amorphous Ga2O3, Ga atom (neighbours O at 1.87, 1.88, 1.88, 1.99 and 2.07 Å; nearest metal Ga at 2.86 Å; 2.16 Å from the defect) at an O vacancy (charge +1; the missing O was bonded to 4 Ga; nearest metals Ga at 1.8 Å, Ga at 2.2 Å, Ga at 2.2 Å, Ga at 2.3 Å and Ga at 3.4 Å)
functional: r²SCAN
remark: not checked against measurements; a learned potential made the glass; this method's Ga and In couplings were 30 to 70% too small in two measured radicals; the isotropic part lacks core polarization; this form is never the stable one in HSE06
⁶⁹Ga isotropic hyperfine coupling constant: 45.3 MHz
⁶⁹Ga principal HFCC (smallest in magnitude): 41.2 MHz
intermediate-magnitude principal value of the ⁶⁹Ga hyperfine tensor: 42.4 MHz
⁶⁹Ga hyperfine coupling A_zz (largest-magnitude principal value): 52.2 MHz

a-GaZnO (Ga:Zn = 1:1), Ga atom (neighbours O at 1.85, 1.90 and 1.92 Å; H at 1.57 Å; nearest metal Ga at 2.94 Å; 1.57 Å from the defect) at an O vacancy holding one H (charge 0; as H on metal; the missing O was bonded to 1 Ga and 3 Zn; nearest metals Ga at 1.9 Å, Zn at 2.4 Å, Zn at 2.6 Å, Ga at 2.8 Å and Zn at 2.9 Å)
functional: r²SCAN
remark: not checked against measurements; a learned potential made the glass; this method's Ga and In couplings were 30 to 70% too small in two measured radicals; the isotropic part lacks core polarization; this form is never the stable one in HSE06
⁶⁹Ga isotropic hyperfine coupling constant: 53.9 MHz
⁶⁹Ga principal HFCC (smallest in magnitude): 50.1 MHz
intermediate-magnitude principal value of the ⁶⁹Ga hyperfine tensor: 50.4 MHz
⁶⁹Ga hyperfine coupling A_zz (largest-magnitude principal value): 61.2 MHz

amorphous phase of InGaZnO4 (3 K/ps quench), Ga atom (neighbours O at 1.81, 1.81 and 1.87 Å; nearest metal Zn at 2.82 Å; 1.55 Å from the defect) with the most spin in its sphere at an O vacancy (charge +1; the missing O was bonded to 2 In, 1 Ga and 1 Zn; nearest metals Ga at 1.5 Å, Zn at 2.0 Å, In at 2.1 Å, In at 2.6 Å and Zn at 3.3 Å)
functional: HSE06 on r2SCAN geometries
remark: not checked against measurements; a learned potential made the glass; this method's Ga and In couplings were 30 to 70% too small in two measured radicals; the isotropic part lacks core polarization; this form is never the stable one in HSE06
⁶⁹Ga isotropic hyperfine coupling constant: 1118 MHz
⁶⁹Ga principal HFCC (smallest in magnitude): 1062 MHz
intermediate-magnitude principal value of the ⁶⁹Ga hyperfine tensor: 1065 MHz
⁶⁹Ga hyperfine coupling A_zz (largest-magnitude principal value): 1228 MHz

amorphous Ga-Zn oxide (Ga:Zn = 5:1), Ga atom (neighbours O at 1.82, 1.90 and 1.93 Å; H at 2.03 Å; nearest metal Ga at 2.87 Å; 1.67 Å from the defect) at an O vacancy holding one H (charge 0; as H on metal; the missing O was bonded to 3 Ga; nearest metals Ga at 1.3 Å, Ga at 1.7 Å, Ga at 2.8 Å, Ga at 3.3 Å and Ga at 3.5 Å)
functional: LAK on r2SCAN geometries
remark: not checked against measurements; a learned potential made the glass; the isotropic part lacks core polarization; this form is never the stable one in HSE06
⁶⁹Ga isotropic hyperfine coupling constant: 599 MHz
⁶⁹Ga principal HFCC (smallest in magnitude): 561 MHz
intermediate-magnitude principal value of the ⁶⁹Ga hyperfine tensor: 566 MHz
⁶⁹Ga hyperfine coupling A_zz (largest-magnitude principal value): 668 MHz

a-GaZnO (Ga:Zn = 2:1), Ga atom (neighbours O at 1.85, 1.88, 1.89 and 1.96 Å; H at 1.88 and 2.13 Å; nearest metal Ga at 2.98 Å; 1.88 Å from the defect) at an O vacancy holding two H (charge +1; as two H on metals; the missing O was bonded to 2 Ga and 1 Zn; nearest metals Zn at 1.8 Å, Ga at 1.9 Å, Ga at 2.2 Å, Ga at 3.0 Å and Ga at 3.3 Å)
functional: HSE06 on r2SCAN geometries
remark: a learned potential made the glass; the structure isn't a minimum in HSE06; this method's Ga and In couplings were 30 to 70% too small in two measured radicals; the isotropic part lacks core polarization; this form is never the stable one in HSE06
⁶⁹Ga isotropic hyperfine coupling constant: -62.2 MHz
⁶⁹Ga principal HFCC (smallest in magnitude): -45.2 MHz
intermediate-magnitude principal value of the ⁶⁹Ga hyperfine tensor: -70.3 MHz
⁶⁹Ga hyperfine coupling A_zz (largest-magnitude principal value): -71.0 MHz

a-InGaO (In:Ga = 1:5), Ga atom (neighbours O at 1.78, 1.81 and 1.87 Å; nearest metal Ga at 2.80 Å; 1.93 Å from the defect) at an O vacancy (charge +1; the missing O was bonded to 3 Ga; nearest metals Ga at 1.7 Å, Ga at 1.9 Å, Ga at 2.3 Å, In at 3.5 Å and Ga at 3.7 Å)
functional: r²SCAN
remark: not checked against measurements; a learned potential made the glass; this method's Ga and In couplings were 30 to 70% too small in two measured radicals; the isotropic part lacks core polarization; this form is never the stable one in HSE06
⁶⁹Ga isotropic hyperfine coupling constant: 583 MHz
⁶⁹Ga principal HFCC (smallest in magnitude): 532 MHz
intermediate-magnitude principal value of the ⁶⁹Ga hyperfine tensor: 539 MHz
⁶⁹Ga hyperfine coupling A_zz (largest-magnitude principal value): 679 MHz